DFT results

gas-phase dissociative ionization e⁻ + Rh(MeCp) → Rh⁺ + MeCp + 2 e⁻ / CCSD(T)//ωB97X-D3(BJ) (remark: not checked against measurements; a large triples correction; an atom's spin-orbit lowering may be too small) / 0 K thermochemical threshold energy 10.68 eV
PF₃⁻ formation from gaseous Ir(PF₃)₃ by electron-induced ion-pair dissociation, leaving Ir(PF₃)₂⁺ / ωB97M-V//ωB97X-D3(BJ) (remark: not checked against measurements) / 0 K thermochemical threshold energy 9.75 eV
gas-phase ion-pair dissociation e⁻ + SiF₄ → SiF₃⁺ + F⁻ + e⁻ / CCSD(T)//ωB97X-D3(BJ) (remark: not checked against measurements) / 0 K thermochemical threshold energy 12.82 eV
the gas-phase dissociative electron attachment e⁻ + GeMe2(CF3) → GeMe(CF3) + CH3⁻ / ωB97M-V//ωB97X-D3(BJ) (remark: not checked against measurements) / 0 K thermochemical threshold energy 1.95 eV
gas-phase dissociative ionization e⁻ + RhMe(CO)4 → Rh(CO)4 + CH3⁺ + 2 e⁻ / ωB97M-V//ωB97X-D3(BJ) (remark: not checked against measurements) / 0 K thermochemical threshold energy 11.78 eV
gas-phase dissociative ionization e⁻ + IrCp(SMe2) → Ir(SMe2)⁺ + Cp + 2 e⁻ / r²SCAN-D4//ωB97X-D3(BJ) (remark: not checked against measurements; a ground state's spin is unsure) / 0 K thermochemical threshold energy 10.36 eV
electron-induced cleavage of a free GaO(OH) molecule into neutral GaO, the OH⁺ fragment ion and 2 outgoing electrons / CCSD(T)//ωB97X-D3(BJ) (remark: not checked against measurements) / 0 K thermochemical threshold energy 16.77 eV
gas-phase dissociative ionization e⁻ + MgH(vinyl) → Mg(vinyl) + H⁺ + 2 e⁻ / B2GP-PLYP-D3(BJ)//ωB97X-D3(BJ) (remark: not checked against measurements) / 0 K thermochemical threshold energy 16.44 eV
the gas-phase dissociative ionization e⁻ + CHFClI → CHFCl⁺ + I + 2 e⁻ / r²SCAN-D4//ωB97X-D3(BJ) / 0 K thermochemical threshold energy 10.46 eV
polar dissociation of an isolated SiCl₂(PH₃) molecule to SiCl₂⁻ and PH₃⁺ by electron impact / r²SCAN-D4//ωB97X-D3(BJ) (remark: not checked against measurements) / 0 K thermochemical threshold energy 8.74 eV
gas-phase dissociative ionization e⁻ + c-C4H2F4 → C4H2F3 (SMILES F[C]1C=CC1(F)F) + F⁺ + 2 e⁻, parent molecule: 3,3,4,4-tetrafluorocyclobutene / CCSD(T)//ωB97X-D3(BJ) / 0 K thermochemical threshold energy 22.25 eV
gas-phase dissociative ionization e⁻ + SbH2(NMe2) → SbH2⁺ + NMe2 + 2 e⁻ / PBE0-D3(BJ)//ωB97X-D3(BJ) (remark: not checked against measurements) / 0 K thermochemical threshold energy 10.67 eV
gas-phase ion-pair dissociation e⁻ + ZnCl(NH₂) → Zn(NH₂)⁺ + Cl⁻ + e⁻ / ωB97M-V//ωB97X-D3(BJ) (remark: not checked against measurements) / 0 K thermochemical threshold energy 9.00 eV
the gas-phase dissociative electron attachment e⁻ + SiH(NCO) → Si(NCO)⁻ + H / ωB97M-V//ωB97X-D3(BJ) (remark: not checked against measurements) / 0 K thermochemical threshold energy 1.98 eV
gas-phase dissociative ionization e⁻ + Ru(CO)(PMe3) → Ru(PMe3) + CO⁺ + 2 e⁻ / r²SCAN-D4//ωB97X-D3(BJ) (remark: not checked against measurements; a ground state's spin is unsure) / 0 K thermochemical threshold energy 16.64 eV
gas-phase ion-pair formation e⁻ + HfCp2(OH)2 → HfCp(OH)2⁺ + Cp⁻ + e⁻ / ωB97M-V//ωB97X-D3(BJ) (remark: not checked against measurements) / 0 K thermochemical threshold energy 7.76 eV